DFT results

With MACE-MPA-0+D3(BJ) (machine-learned potential), we obtain for trigonal InGa3Se2S2 (space group P3m1) (-2.25% biaxial (0001) strain at constant perpendicular cell length) a strain-induced change in total energy of 9.611 meV per atom and a mean in-plane stress σ_∥ (positive = tensile) of -2.983 GPa.
With DFT (LDA), we obtain for CuPt-ordered GaP0.5As0.5 a lowest zone-centre optic mode frequency (negative when imaginary) of 70.64 cm^-1.
With DFT-PBE, we obtain for AgCdInSb2 (space group Cmc21) (+1% biaxial strain in the (001) plane) a longest In–X distance (X = first-shell neighbor) of 3.173 angstrom and a strain perpendicular to the (001) plane of -1.030 %.
With LAK, we obtain for a sheet of WMoS4 (-2% uniaxial strain along a shortest lattice vector) an electron affinity χ of 4.0 eV.
Calculations on tetragonal FePd3Cu3Al (space group P-4m2) with DFT-PBEsol yield a total magnetic moment per atom of 0.4 Bohr magnetons per atom.
Calculations on trigonal Sc2AlN3 (space group P-3m1) ([0001] axis strained uniaxially by +1.6%) with DFT-PBE yield a volume per atom of 11 Å^3/atom.
With DFT-PBEsol, we obtain for tetragonal NaPdPSe4 (space group I4/mcm) a cell length a of 7.458 angstrom, a cell parameter along the c axis of 12.99 angstrom, a density of 4.377 g/cm3, a mean nearest-neighbour distance of 2.391 angstrom, a smallest first-neighbour distance of palladium of 2.443 angstrom and a longest Pd–X distance (X = first-shell neighbor) of 2.443 angstrom.
With DFT-r2SCAN, we obtain for tetragonal Sr2ZrSnO6 (space group I4/m) ((001) plane strained biaxially by +0.75%) a cell length a of 5.785 angstrom, a cell parameter along the c axis of 8.240 angstrom, a density of 5.794 g/cm3, a mean nearest-neighbour distance of 2.177 angstrom, a smallest first-neighbour distance of zirconium of 2.072 angstrom and a longest Zr–X distance (X = first-shell neighbor) of 2.097 angstrom.